Task: estimate the HSE06+SOC result for mobile electrons in BaCu$_{3}$InS$_{4}$ in Ama2.
Answer: maximum PF/τ at room temperature 2.1 ×10¹⁰ W/(m K² s), maximum PF/τ at 600 K 5.5 ×10¹⁰ W/(m K² s) and maximum PF/τ at 900 K 9.4 ×10¹⁰ W/(m K² s)